Cs2LiPuBr6 (P-3m1) by r2SCAN+U → calculated band gap 1.88 eV